DFT results

| crystal | space group | system | method | remark | result |
|---|---|---|---|---|---|
| Cu16S5Se3 | P2, monoclinic | element: Cu, temperature: 600, vacancies: 0 | PET-MAD corrected by r2SCAN, by classical dynamics | - | logarithm of the copper tracer diffusion coefficient D* (or its upper limit) in the pristine crystal at 600 K -4.89 log₁₀ of cm²/s; log10 partial ionic conductivity of copper at 600 K with no defects introduced (DFT-corrected force-field MD, value or upper bound) 0.60 S/cm; activation energy of copper self-diffusion in the defect-free crystal from molecular dynamics with a DFT-corrected interatomic potential 0.17 eV |
| Cu2NiO4 | C2/c | - | PET-OMat corrected by r2SCAN+U, by classical dynamics | an upper limit | logarithm of the copper tracer diffusion coefficient D* (or its upper limit) in the pristine crystal at 600 K -8.09 log₁₀ of cm²/s; log10 partial ionic conductivity of copper at 600 K with no defects introduced (DFT-corrected force-field MD, value or upper bound) -3.13 S/cm |
| Cu15N16S16Zr16 | R3m, rhombohedral | element: Cu, temperature: 600, vacancies: 0 | PET-MAD corrected by r2SCAN, by classical dynamics | - | logarithm of the copper tracer diffusion coefficient D* (or its upper limit) in the pristine crystal at 600 K -5.63 log₁₀ of cm²/s; activation energy of copper self-diffusion in the defect-free crystal from molecular dynamics with a DFT-corrected interatomic potential 0.26 eV |
| wurtzite-stannite Cu2GeMnSe4 | - | - | PET-OMat corrected by r2SCAN, by classical dynamics | an upper limit | logarithm of the copper tracer diffusion coefficient D* (or its upper limit) in the pristine crystal at 600 K -8.44 log₁₀ of cm²/s; log10 partial ionic conductivity of copper at 600 K with no defects introduced (DFT-corrected force-field MD, value or upper bound) -3.91 S/cm |